Simulation summary

Q: What does HSE06 on r2SCAN geometries give for an O atom (bonded to 1 In and 2 Ga; 2.60 Å from the defect) at an O vacancy (charge 0; the missing O was bonded to 2 Ga and 1 Zn; nearest metals Ga at 1.6 Å, Ga at 1.7 Å, Zn at 2.6 Å, Ga at 3.3 Å and Zn at 3.5 Å) in InGaZnO4 in a low-density amorphous state at 5.24 g/cm³ (remark: such values missed their lab check; a learned potential made the glass)?
A: The ¹⁷O QCC (C_Q) is 5.44 MHz.